{"formula": "CaSrGe", "sg": "#216", "xc": "HSE06", "calculated VBM–CBM gap [eV]": 0.93}
{"formula": "LaCu2AsP", "sg": "I4mm", "case": "on the lattice of LaRu2AsP", "xc": "r2SCAN", "calculated VBM–CBM gap [eV]": 0.00}
{"formula": "ordered AlP0.75As0.25", "sg": "#115", "case": "-0.8% uniaxial strain along [100]", "xc": "revTPSS", "calculated VBM–CBM gap [eV]": 1.31}
{"formula": "ordered InP0.25As0.25Sb0.5", "sg": "#115", "xc": "LDA", "calculated VBM–CBM gap [eV]": 0.00}